Calculated properties

* orthorhombic ThRu2SiC (Cmcm): r²SCAN bare Drude plasma energy 3.07 eV, smallest principal Drude plasma energy ħω_p 2.52 eV, lowest bulk plasmon energy 17.09 eV, solar absorptance at zero transmittance 47 %, T_vis of a 10 nm film 23 %, hyperbolic bandwidth 0.00 eV
* tetragonal K2NaCrO4 (I-4): r2SCAN+U C16 -0.6 GPa
* monoclinic Y2NiMnO6 (P21/c): r2SCAN+U C11 297 GPa, C12 151 GPa, C13 124 GPa, C22 303 GPa, C23 138 GPa, C33 316 GPa
* monoclinic ZnVCl4 (P2/m): r2SCAN+U+rVV10 shifted to the HSE06 gap refractive index nc at 589 nm 1.87, RI at 589 nm (along b) 1.95, refractive index at 589 nm for light polarized along a 1.96
* Mg4TaPd15 (P4/mmm): r²SCAN calculated bandgap 0.00 eV
* tetragonal BaCaLa2Rh (P4/mmm): r²SCAN ρ × λ (worst axis) 31.5 ×10⁻¹⁶ Ω m²
* triclinic LaAlO3 (P-1): r²SCAN La 5d orbital occupancy per atom 1.1, mean energy of the filled lanthanum 5d states measured from the valence band edge -2.09 eV, La 4f orbital occupancy per atom 0.2, mean energy of the filled lanthanum 4f states measured from the valence band edge -1.16 eV, Al 3p orbital occupancy per atom 0.7, mean energy of the filled aluminum 3p states measured from the valence band edge -2.71 eV
* HfTiS4 (P2/m): HSE calculated minimum direct band gap 1.29 eV, calculated E_gap with SO coupling 1.08 eV, calculated direct band gap with SOC 1.23 eV
* trigonal CsCrGe2Br8 (P-3): r2SCAN+U+rVV10 closest Ge–Br contact distance 2.43 Å, closest Cr–Br contact distance 2.52 Å, closest Cs–Br contact distance 3.65 Å
* LaAsP4 (P21/m): r²SCAN La 5d orbital occupancy per atom 1.9, mean energy of the filled lanthanum 5d states measured from the valence band edge -2.78 eV, La 4f orbital occupancy per atom 0.2, mean energy of the filled lanthanum 4f states measured from the valence band edge -1.75 eV, As 4s orbital occupancy per atom 1.6, mean energy of the filled arsenic 4s states measured from the valence band edge -10.46 eV
* orthorhombic EuNiB3O7 (Cmme): r2SCAN+U Eu 5d orbital occupancy per atom 1.0, centre of gravity of the occupied Eu 5d states with respect to the Fermi energy -4.09 eV, Eu 4f orbital occupancy per atom 6.4, centre of gravity of the occupied Eu 4f states with respect to the Fermi energy -1.04 eV, Ni 3d orbital occupancy per atom 8.2, centre of gravity of the occupied Ni 3d states with respect to the Fermi energy -2.92 eV
* SrMn(PO4)2 (C2/m): r2SCAN+U effective hole mass parallel to b 1.4 mₑ, hole band mass in a direction inclined at 33° to [001] 2.2 mₑ, hole mass 33° off the bc-plane normal 19 mₑ